ScSe6Te2Zr4 [C2/m, No. 12] | r²SCAN | crystal density: 5.65 g/cc | decomposition energy (negative if stable): 29 meV/atom | cohesion energy: 5.09 eV/atom | electronic density of states at the Fermi level N(EF): 0.40 per eV per atom
Pb3SnTe4 [P4/mmm], (001) surface | HSE06, as a correction to r2SCAN+rVV10 | IP (HSE06): 4.38 eV | EA (HSE06): 3.73 eV